{"formula": "monoclinic barium titanium oxide", "sg": "C2/c, monoclinic", "case": "(001) facet, 5.9 Å film", "measured": "BaTiO3 (phase not stated): electron affinity 3.82 eV (conduction band minimum relative to vacuum)", "xc": "r²SCAN+D3(BJ)-ATM", "electron affinity (EA) [eV]": 1.44}
{"formula": "AlB2-type molybdenum diboride", "case": "carbon incorporated on the boron sublattice, 1 in 16", "xc": "PBEsol", "density of states within about 0.4 eV of the Fermi energy [states/eV per atom]": 0.460}
{"formula": "AgCoF4", "sg": "Cmmm", "case": "(010) surface, 10.9 Å film", "xc": "PBEsol+U", "remark": "not the ground state", "valence band maximum below the vacuum level [eV]": 7.08}
{"formula": "rhombohedral SrAu2Cu", "sg": "R-3m, rhombohedral", "xc": "MS-PBEl", "remark": "doubtful: it includes the strain energy of another functional's geometry", "formation energy from the elements [eV atom⁻¹]": -0.47}
{"formula": "monoclinic NaLiMgTe2", "sg": "Cm, monoclinic", "xc": "r2SCAN", "effective mass of electrons [m_0]": 0.21}
{"formula": "hexagonal Ti4SnSiN2", "sg": "P-6m2, hexagonal", "case": "neutral silicon antisite on the tin site, 32-atom cell", "xc": "PBEsol", "density of states within about 0.4 eV of the Fermi energy [states/eV per atom]": 0.551}
{"formula": "MnPtCuAl", "sg": "F-43m", "xc": "PBEsol+SOC", "computed band gap Eg [eV]": 0.00}
{"formula": "CrRh", "sg": "P4/mmm", "case": "Pd substituting for Rh, 1 in 16", "xc": "PBEsol", "substitutional energy [eV]": 0.39}